Calculated properties

Zr₄C₃P in #221 / HSE06 hybrid DFT / density of states N(E) averaged over approximately E_F ± 0.4 eV 0.179 states/eV per atom
MnInO₃ in #194, pressure: 3 GPa / DFT (PBEsol) / V/N 11.3 Å^3/atom
InCuSiTe₃Se in #1 / DFT (PBEsol) / ΔH_f -0.19 eV per atom
BiAlCd₂O₆ in #146, same cell size and shape as Mg₂AlBiO₆ / r2SCAN meta-GGA / mean nearest-neighbour distance 1.921 Å / mean distance d_avg of the 6 nearest atoms from the Cd site 2.311 Å
V₂HfS₃Se₃ in #156 / HSE06+D3(BJ) / magnetization M 0.22 Bohr magnetons per atom
Ti2TaSi2 in P4/mbm / DFT (PBEsol) / compression modulus 177 GPa
Zr₂HfSiO₈ in #111 / RS-DDH / theoretical direct band gap 6.022 eV
AgCaI₅Br in #1 / HSE06 hybrid DFT / density of states N(E) averaged over approximately E_F ± 0.2 eV 0.352 states/eV per atom / G_H 4.91 GPa / E_VRH 12.94 GPa / polycrystalline Poisson's ratio ν (Hill average) 0.317 / v_L (polycrystal) 2.021 km s⁻¹ / aggregate shear-wave velocity V_S 1.046 km s⁻¹